Relaxed structures from a DFT study of the aqueous equilibrium [Cu(H2O)4]⁺ + C6H18N4 ⇌ [Cu(C6H18N4)]⁺ + 4 H2O; ligand, in any protonation state: triethylenetetramine

They can include metastable forms and fragments. Learned potentials proposed many of the starting structures.

A dissolved species (6 C, 1 Cu, 18 H and 4 N atoms, charge +1, singlet), relaxed in B3LYP-D4 in a continuum of water:
29
pbc="F F F"
Cu -0.971 0.608 0.138
N -1.638 1.098 -1.735
C -0.554 0.856 -2.71
C 0.783 1.363 -2.169
N 1.085 0.782 -0.857
C 1.614 -0.588 -0.879
C 1.367 -1.284 0.455
N -0.073 -1.419 0.713
C -0.448 -1.573 2.122
C -0.443 -0.229 2.851
N -1.305 0.749 2.153
H -1.903 2.086 -1.749
H -2.477 0.584 -2.013
H -0.503 -0.228 -2.891
H -0.758 1.341 -3.679
H 1.573 1.153 -2.916
H 0.733 2.457 -2.048
H 1.732 1.387 -0.353
H 2.694 -0.607 -1.116
H 1.103 -1.15 -1.676
H 1.879 -2.264 0.465
H 1.814 -0.682 1.26
H -0.443 -2.198 0.171
H -1.464 -1.998 2.154
H 0.217 -2.273 2.662
H 0.576 0.184 2.879
H -0.762 -0.384 3.896
H -2.288 0.543 2.345
H -1.142 1.686 2.526

A dissolved species (6 C, 1 Cu, 20 H, 4 N and 1 O atoms, charge +1, singlet), relaxed in B3LYP-D4 in a continuum of water:
32
pbc="F F F"
Cu -0.332 -0.696 0.638
N -3.186 0.668 -0.404
C -2.557 1.261 -1.597
C -1.075 1.568 -1.422
N -0.245 0.37 -1.228
C 1.192 0.642 -1.393
C 2.027 -0.622 -1.187
N 1.799 -1.231 0.129
C 2.523 -0.618 1.25
C 1.787 -0.854 2.566
N 0.43 -0.266 2.511
H -3.069 1.292 0.399
H -2.65 -0.854 -0.006
H -3.054 2.202 -1.891
H -2.685 0.556 -2.436
H -0.924 2.242 -0.562
H -0.749 2.121 -2.324
H -0.515 -0.315 -1.94
H 1.477 1.417 -0.663
H 1.411 1.051 -2.398
H 3.092 -0.372 -1.354
H 1.746 -1.365 -1.951
H 2.013 -2.226 0.088
H 2.594 0.467 1.071
H 3.558 -0.998 1.331
H 1.682 -1.936 2.742
H 2.379 -0.437 3.399
H 0.488 0.747 2.64
H -0.135 -0.613 3.288
O -2.19 -1.737 0.23
H -4.195 0.594 -0.554
H -2.636 -2.056 1.029

A dissolved species (6 C, 1 Cu, 18 H and 4 N atoms, charge +1, singlet), relaxed in B3LYP-D4 in a continuum of water:
29
pbc="F F F"
Cu -0.83 0.534 0.671
N -0.55 -0.213 2.552
C 0.89 -0.115 2.883
C 1.734 -0.542 1.687
N 1.444 0.302 0.523
C 1.759 -0.282 -0.784
C 0.726 -1.324 -1.228
N -0.647 -0.816 -1.17
C -1.037 0.098 -2.248
C -2.211 0.969 -1.814
N -1.848 1.755 -0.613
H -1.106 0.252 3.272
H -0.839 -1.195 2.572
H 1.108 0.934 3.138
H 1.148 -0.733 3.759
H 1.49 -1.586 1.435
H 2.805 -0.521 1.962
H 1.928 1.194 0.622
H 2.758 -0.76 -0.8
H 1.791 0.543 -1.511
H 0.777 -2.203 -0.568
H 1.003 -1.671 -2.243
H -1.298 -1.6 -1.138
H -1.298 -0.44 -3.179
H -0.181 0.749 -2.485
H -3.071 0.332 -1.555
H -2.518 1.622 -2.649
H -1.244 2.536 -0.885
H -2.683 2.18 -0.208

A dissolved species (6 C, 1 Cu, 18 H and 4 N atoms, charge +1, singlet), relaxed in B3LYP-D4 in a continuum of water:
29
pbc="F F F"
Cu -0.52 1.16 -0.291
N -1.583 0.84 -1.988
C -2.358 -0.413 -1.819
C -1.492 -1.489 -1.172
N -1.002 -1.041 0.136
C 0.217 -1.689 0.625
C 1.477 -1.196 -0.095
N 1.611 0.265 -0.137
C 2.159 0.922 1.057
C 1.083 1.365 2.05
N 0.051 2.176 1.369
H -0.94 0.739 -2.777
H -2.211 1.605 -2.24
H -2.747 -0.78 -2.783
H -3.222 -0.191 -1.173
H -2.066 -2.432 -1.103
H -0.627 -1.689 -1.823
H -1.743 -1.139 0.829
H 0.293 -1.478 1.701
H 0.178 -2.792 0.519
H 2.352 -1.672 0.388
H 1.46 -1.545 -1.139
H 2.184 0.513 -0.94
H 2.883 0.272 1.584
H 2.708 1.815 0.719
H 1.566 1.925 2.869
H 0.583 0.495 2.498
H -0.726 2.359 2.007
H 0.434 3.094 1.129

A dissolved species with 12 outer waters (6 C, 1 Cu, 42 H, 4 N and 12 O atoms, charge +1, singlet), relaxed in B3LYP-D4 in a continuum of water:
65
pbc="F F F"
Cu 0.117 -0.579 -0.238
N -0.891 0.01 -1.929
C -0.029 -0.294 -3.092
C 1.425 0.079 -2.794
N 1.89 -0.569 -1.563
C 2.294 -1.974 -1.714
C 2.226 -2.7 -0.377
N 0.846 -2.733 0.138
C 0.734 -2.88 1.595
C 1.028 -1.563 2.309
N 0.174 -0.474 1.787
H -1.084 1.014 -1.899
H -1.801 -0.441 -2.038
H -0.111 -1.372 -3.295
H -0.366 0.239 -3.996
H 2.049 -0.183 -3.668
H 1.499 1.167 -2.652
H 2.658 -0.039 -1.143
H 3.313 -2.061 -2.132
H 1.612 -2.466 -2.425
H 2.641 -3.719 -0.482
H 2.861 -2.17 0.349
H 0.346 -3.496 -0.318
H -0.295 -3.198 1.822
H 1.414 -3.658 1.99
H 2.075 -1.272 2.146
H 0.89 -1.699 3.394
H -0.77 -0.568 2.166
H 0.518 0.427 2.125
O -3.98 -1.777 -2.057
H -3.414 -2.156 -1.335
H -3.479 -1.913 -2.875
O -1.761 3.621 -0.35
H -2.166 3.675 -1.228
H -2.139 2.808 0.055
O 0.796 2.727 -0.207
H -0.11 3.095 -0.372
H 0.69 1.761 -0.287
O -2.487 -2.718 0.019
H -2.797 -2.204 0.806
H -1.585 -2.39 -0.136
O 3.218 3.23 -1.37
H 3.179 3.005 -2.312
H 2.291 3.129 -1.047
O 3.178 1.359 2.717
H 3.01 0.521 3.174
H 2.314 1.841 2.737
O -4.39 0.787 -1.248
H -4.21 1.392 -1.984
H -4.241 -0.122 -1.615
O -2.591 1.149 0.7
H -1.79 0.69 0.378
H -3.272 1.011 -0.019
O 0.904 2.865 2.561
H 0.863 2.881 1.576
H 0.005 2.579 2.84
O 4.088 0.955 0.078
H 3.739 1.096 0.987
H 3.846 1.768 -0.417
O -1.712 2.1 3.208
H -1.725 1.327 3.793
H -2.102 1.781 2.368
O -3.395 -1.163 2.109
H -3.136 -0.286 1.749
H -2.901 -1.252 2.938
